DFT results

A Ga atom (bonded to 4 O; 2.50 Å from the defect) at interstitial H (charge -1; as a hydroxyl; nearest metals In at 2.5 Å, Ga at 2.5 Å, Ga at 2.6 Å, Zn at 2.6 Å and In at 3.1 Å) in InGaZnO$_4$ in a low-density amorphous state at 5.53 g/cm³ was studied in r²SCAN (remark: such values missed their lab check; a learned potential made the glass; metals trap two of the electrons, and in HSE06 such forms are almost never as stable as charge +1; includes a lasting rearrangement of the glass; the sign means little, as η is near 1), where its ⁷¹Ga NMR quadrupolar coupling parameter C_Q equals -23.5 MHz and its electric field gradient asymmetry parameter equals 0.99.